When PrAgAs2 (Pnma) is calculated with r2SCAN meta-GGA, the density is 7.43 g/cm³, the energy above competing phases is -14 meV/atom and the states at Fermi level is 0.12 per eV per atom.
We ran r2SCAN meta-GGA on BaCuBi (P6_3/mmc) and found that its density is 7.35 g/cm³, its energy above competing phases is 52 meV/atom, its cohesive energy is 3.41 eV/atom and its states at Fermi level is 0.03 per eV per atom.
When zinc-blende InP is calculated with r2SCAN+rVV10, the density is 4.75 g/cm³, the energy above competing phases is -251 meV/atom and the cohesive energy is 3.45 eV/atom. In the lab, InP (F-43m) shows a density of 4.79 g/cm³ (theoretical density) and a cohesive energy of 155.7 kcal/mol (298 K).
When laitakarite (Bi4Se3) (R-3m) is calculated with rev-vdW-DF2, the density is 8.29 g/cm³, the energy above competing phases is 1 meV/atom and the states at Fermi level is 0.08 per eV per atom.
When DyAl2Si2 (P-3m1) is calculated with r2SCAN meta-GGA, the density is 4.55 g/cm³, the energy above competing phases is -6 meV/atom and the states at Fermi level is 0.30 per eV per atom.
When TbNiZn11 (C2/m) is calculated with r2SCAN meta-GGA, the density is 8.12 g/cm³, the energy above competing phases is 19 meV/atom and the states at Fermi level is 0.36 per eV per atom.
When SmCuAl (P-62m) is calculated with GGA-PBEsol, the density is 6.93 g/cm³, the energy above competing phases is -31 meV/atom and the states at Fermi level is 0.70 per eV per atom.
We ran r2SCAN+rVV10 on MnFeGa2 (I4/mmm) and found that its density is 7.82 g/cm³, its energy above competing phases is 10 meV/atom, its cohesive energy is 3.81 eV/atom and its states at Fermi level is 0.50 per eV per atom.
When Ti3N (P63/mmc) is calculated with r2SCAN meta-GGA, the density is 4.81 g/cm³, the cohesive energy is 5.73 eV/atom and the states at Fermi level is 0.909 per eV per atom.
When Heusler Au2ZrIn (Fm-3m) is calculated with r2SCAN meta-GGA, the density is 12.84 g/cm³, the cohesive energy is 4.26 eV/atom and the states at Fermi level is 0.31 per eV per atom.
When Sr2RhGa (R3m) is calculated with rev-vdW-DF2, the density is 4.50 g/cm³, the energy above competing phases is 5 meV/atom and the states at Fermi level is 0.71 per eV per atom.
When Fe2MoAl (Fm-3m) is calculated with r2SCAN meta-GGA, the density is 7.51 g/cm³, the energy above competing phases is 99 meV/atom, the cohesive energy is 4.75 eV/atom and the states at Fermi level is 0.54 per eV per atom.
When LaPtAl4 (Cmcm) is calculated with r2SCAN meta-GGA, the density is 6.25 g/cm³, the energy above competing phases is 33 meV/atom, the cohesive energy is 4.79 eV/atom and the states at Fermi level is 0.33 per eV per atom.
When Mg3CdSe4 (P-43m) is calculated with r2SCAN+rVV10, the density is 3.91 g/cm³, the energy above competing phases is 19 meV/atom and the cohesive energy is 3.47 eV/atom.
We ran r2SCAN meta-GGA on AgZn2InTe4 (I-4) and found that its density is 5.76 g/cm³, its energy above competing phases is 8 meV/atom and its cohesive energy is 2.62 eV/atom.
We ran r2SCAN+rVV10 on luzonite-type In0.75Ga0.25As (P-43m) and found that its density is 5.56 g/cm³, its energy above competing phases is 15 meV/atom and its cohesive energy is 3.26 eV/atom.
When skippenite (Bi2TeSe2) is calculated with r2SCAN+rVV10, the density is 7.53 g/cm³, the energy above competing phases is 40 meV/atom and the cohesive energy is 2.93 eV/atom. Experimentally, it has a density of 7.94 g/cm³ (tetradymite structure, from X-ray cell).
When V2WCr (Immm) is calculated with GGA-PBEsol, the density is 10.68 g/cm³, the energy above competing phases is 29 meV/atom and the states at Fermi level is 0.90 per eV per atom.
We ran r2SCAN meta-GGA on Y2AgS (Cmcm) and found that its density is 5.72 g/cm³, its energy above competing phases is 4 meV/atom, its cohesive energy is 4.81 eV/atom and its states at Fermi level is 0.49 per eV per atom.
When Hf2Zr3Ge4 (P2_1/c) is calculated with r2SCAN meta-GGA, the density is 8.92 g/cm³, the energy above competing phases is 51 meV/atom, the cohesive energy is 5.86 eV/atom and the states at Fermi level is 0.58 per eV per atom.
We ran r2SCAN+rVV10 on Sc2BC2 (I4/mmm) and found that its density is 3.52 g/cm³, its energy above competing phases is -21 meV/atom, its cohesive energy is 6.75 eV/atom and its states at Fermi level is 0.34 per eV per atom.
When SrGa4O7 (C2/c) is calculated with r2SCAN meta-GGA, the density is 4.65 g/cm³, the energy above competing phases is 4 meV/atom and the cohesive energy is 5.06 eV/atom.
We ran r2SCAN meta-GGA on Pr2Pt3Si5 (Ibam) and found that its density is 9.41 g/cm³, its energy above competing phases is -22 meV/atom and its states at Fermi level is 0.22 per eV per atom.
When ZrV2H4 (I4_1/a) is calculated with r2SCAN meta-GGA, the density is 5.63 g/cm³, the energy above competing phases is 58 meV/atom, the cohesive energy is 3.85 eV/atom and the states at Fermi level is 0.46 per eV per atom.